{"formula": "K3AlP2", "sg": "Ibam", "case": "+0.8% biaxial strain in the (001) plane", "xc": "DFT (r2SCAN)", "longest K bond length in the first coordination shell [Å]": 3.871, "out-of-plane strain normal to (001) [%]": -0.367}
{"formula": "Cd2 Hg2 Mg2 S5 Te1", "sg": "C2", "case": "-1.5% [010] uniaxial strain", "xc": "hybrid DFT (HSE06)", "calculated min. direct gap [eV]": 1.642, "strain energy Es [meV/atom]": 0.480, "uniaxial stress σ (positive in tension) [GPa]": -0.384}